Calculated properties

- Sr2CrNbO6 (space group C2/m): HSE12 (remark: not the ground state) net spin moment 0.3 μB per atom
- iron monoaluminide (FeAl) (space group Pm-3m): r²SCAN net spin moment 0.4 μB per atom
- cubic ferrosoferric oxide, uniaxially strained by +1.5% along [001]: HSE net spin moment 2.0 μB per atom [measured: unstrained Fe3O4 (spinel, Fd-3m): saturation moment per atom = 0.607 μB]
- CdCu2S2Se2V (space group Fmm2): PBEsol+SOC net spin moment 0.1 μB per atom